DFT results

La4IrSe2S (P2/m); r²SCAN+rVV10; lanthanum 5d density of states at the Fermi energy per eV per lanthanum atom: 0.90; lanthanum 4f density of states at the Fermi energy per eV per lanthanum atom: 0.093; iridium 5d density of states at the Fermi energy per eV per iridium atom: 0.21; selenium 4p density of states at the Fermi energy per eV per selenium atom: 0.075; sulfur 3p density of states at the Fermi energy per eV per sulfur atom: 0.053
LaBi2Cu2O4Te2 (#139); r²SCAN+rVV10; tellurium 5s density of states at the Fermi energy per eV per tellurium atom: 0.016; tellurium 5p density of states at the Fermi energy per eV per tellurium atom: 0.57
Y3RuZn8 (#160); r2SCAN meta-GGA; yttrium 4d density of states at the Fermi energy per eV per yttrium atom: 0.73; ruthenium 4d density of states at the Fermi energy per eV per ruthenium atom: 0.69; zinc 3d density of states at the Fermi energy per eV per zinc atom: 0.010
TiTaWRh (#216); r2SCAN meta-GGA; titanium 3d density of states at the Fermi energy per eV per titanium atom: 0.27; tantalum 5d density of states at the Fermi energy per eV per tantalum atom: 0.25; tungsten 5d density of states at the Fermi energy per eV per tungsten atom: 0.15; rhodium 4d density of states at the Fermi energy per eV per rhodium atom: 0.33
LaPtAuGa2 (P4/nmm); r2SCAN meta-GGA; lanthanum 5d density of states at the Fermi energy per eV per lanthanum atom: 0.77; lanthanum 4f density of states at the Fermi energy per eV per lanthanum atom: 0.076; platinum 5d density of states at the Fermi energy per eV per platinum atom: 0.42; gold 5d density of states at the Fermi energy per eV per gold atom: 0.085; gallium 4s density of states at the Fermi energy per eV per gallium atom: 0.039; gallium 4p density of states at the Fermi energy per eV per gallium atom: 0.42
Sc2S (#194); r2SCAN meta-GGA; scandium 3d density of states at the Fermi energy per eV per scandium atom: 0.83; sulfur 3p density of states at the Fermi energy per eV per sulfur atom: 0.048
Y2Zn2Si3 (#63); r2SCAN meta-GGA; yttrium 4d density of states at the Fermi energy per eV per yttrium atom: 0.28; zinc 3d density of states at the Fermi energy per eV per zinc atom: 0.006; silicon 3p density of states at the Fermi energy per eV per silicon atom: 0.084
Sc4Ti2Si3N3 (#15); r2SCAN meta-GGA; scandium 3d density of states at the Fermi energy per eV per scandium atom: 0.35; titanium 3d density of states at the Fermi energy per eV per titanium atom: 0.79; silicon 3p density of states at the Fermi energy per eV per silicon atom: 0.11; nitrogen 2p density of states at the Fermi energy per eV per nitrogen atom: 0.038
La6NiRu2Cl3 (#12); r²SCAN+rVV10; lanthanum 5d density of states at the Fermi energy per eV per lanthanum atom: 0.48; lanthanum 4f density of states at the Fermi energy per eV per lanthanum atom: 0.041; nickel 3d density of states at the Fermi energy per eV per nickel atom: 0.072; ruthenium 4d density of states at the Fermi energy per eV per ruthenium atom: 0.090; chlorine 3p density of states at the Fermi energy per eV per chlorine atom: 0.028
Nb2Ru2Zn (#63); r2SCAN meta-GGA; niobium 4d density of states at the Fermi energy per eV per niobium atom: 0.76; ruthenium 4d density of states at the Fermi energy per eV per ruthenium atom: 0.59; zinc 3d density of states at the Fermi energy per eV per zinc atom: 0.043
Cu3Co3Te8 (#166); r2SCAN meta-GGA; copper 3d density of states at the Fermi energy per eV per copper atom: 0.19; cobalt 3d density of states at the Fermi energy per eV per cobalt atom: 0.37; tellurium 5s density of states at the Fermi energy per eV per tellurium atom: 0.014; tellurium 5p density of states at the Fermi energy per eV per tellurium atom: 0.43
MnRh5Al4 (P4/mmm); r2SCAN meta-GGA; manganese 3d density of states at the Fermi energy per eV per manganese atom: 0.14; rhodium 4d density of states at the Fermi energy per eV per rhodium atom: 0.18; aluminum 3p density of states at the Fermi energy per eV per aluminum atom: 0.088
HfIr2Au (#123); r2SCAN meta-GGA; hafnium 5d density of states at the Fermi energy per eV per hafnium atom: 0.11; iridium 5d density of states at the Fermi energy per eV per iridium atom: 1.20; gold 5d density of states at the Fermi energy per eV per gold atom: 0.42
Tl4AgPu3S8 (#166); r²SCAN+rVV10; thallium 6s density of states at the Fermi energy per eV per thallium atom: 0.026; thallium 6p density of states at the Fermi energy per eV per thallium atom: 0.017; silver 4d density of states at the Fermi energy per eV per silver atom: 0.10; plutonium 6d density of states at the Fermi energy per eV per plutonium atom: 0.040; plutonium 5f density of states at the Fermi energy per eV per plutonium atom: 2.63; sulfur 3p density of states at the Fermi energy per eV per sulfur atom: 0.070
AgGa3 (#221); r2SCAN meta-GGA; silver 4d density of states at the Fermi energy per eV per silver atom: 0.078; gallium 4s density of states at the Fermi energy per eV per gallium atom: 0.15; gallium 4p density of states at the Fermi energy per eV per gallium atom: 0.33
Y2In3SnTe6 (C2/m); r²SCAN+rVV10; tellurium 5p density of states at the Fermi energy per eV per tellurium atom: 0.24